Within r²SCANh, Mg11PtW12O48 (P2) is found to have a mean atomic volume of 10.9 Å3/atom.

CaSn (Cmcm) was studied in r2SCAN, where its modulus of rigidity equals 26 GPa and its Young's modulus E equals 64 GPa.

MgZnAl2GeTe3 (Pc) was studied in derived from a search for surface states (r²SCAN), where its surface-to-bulk band gap ratio (semilocal DFT) equals 99 %.

TaVMo2B4 (Pm) was studied in r2SCAN, where its E_f equals -0.71 eV atom⁻¹.

CoPt2Cu (R-3m) was studied in r2SCAN, where its modulus of rigidity equals 87 GPa and its Young's modulus E equals 231 GPa.

HfTi2Ga (Cmcm) was studied in r2SCAN, where its mean atomic volume equals 17.6 Å3/atom.

Within r2SCAN, NaCuSe (P63/mmc) is found to have a magnetic moment of 0.00 μ_B/atom.

Within r2SCAN, Rb2BaSn2O6 (I4/mmm) is found to have a mean atomic volume of 17.6 Å3/atom.

Zn3GeTe5 (P1) was studied in r²SCAN+rVV10, where its calculated electronic band gap equals 0.92 eV.

Al3H4F5 (C2/c) was studied in r2SCAN, where its bulk elastic modulus equals 41 GPa.

ReN2H (P3m1) was studied in r²SCAN+rVV10, where its mean atomic volume equals 8.9 Å3/atom.

Measurements on ErPt2 (Fd-3m) find a saturation moment per atom of 2.49 μB. Within r2SCAN, ErPt2 Laves phase (remark: 4f moments left out) is found to have a magnetic moment of 0.00 μ_B/atom.

BaZn(PO4)F (P1) was studied in r2SCAN, where its magnetic moment equals 0.00 μ_B/atom.

Within RPBE, ordered VSiSb0.25As0.75(001) surface (P4mm) (slab: large) is found to have a DFT (RPBE) adsorption energy for H* of 0.05 eV, an OH adsorption energy using the revised PBE functional of Hammer, Hansen and Nørskov of 0.39 eV and a RPBE-calculated ΔE_ads(H) − ΔE_ads(OH) of -0.34 eV.

Ca3ZnO4 (I-43m) was studied in HSE06, where its calculated electronic band gap equals 4.81 eV.

Within r2SCAN, ScInAl2O6 (P21/m) is found to have a bulk elastic modulus of 166 GPa.

Within DD-RSH-CAM with spin-orbit coupling, Sc2SeSCl2 (P2/c) is found to have a calculated electronic band gap of 3.40 eV.

Within r²SCAN+rVV10, Tl2O(0001) surface (P-3m1) is found to have an E_vac − E_VBM of 4.99 eV.

ordered Mg0.5Hg0.25Zn0.25Se (I-42m) was studied in r²SCAN+rVV10, where its modulus of rigidity equals 18 GPa and its Young's modulus E equals 49 GPa.

Within r2SCAN, SrCuAl3(100) surface (I4mm) is found to have a work function φ of 3.75 eV.

Within r2SCAN, Rh5Si4(201) surface (P21/m) is found to have a surface energy σ of 1.85 J/m².

PtReN2 (P63/mmc) was studied in PBEsol, where its density equals 15.50 g/cc, its E_compound − E_competing phases equals -157 meV atom⁻¹ and its density of states at the Fermi level equals 0.16 per eV per atom.

Within the RPA on the rivals' mixture (on r²SCAN's orbitals), LiSrScN2 (P21/c) is found to have a RPA energy with respect to decomposition products of 61 meV atom⁻¹.

CsSbTeSe (R3m) was studied in r²SCAN+rVV10, where its modulus of rigidity equals 18 GPa and its Young's modulus E equals 46 GPa.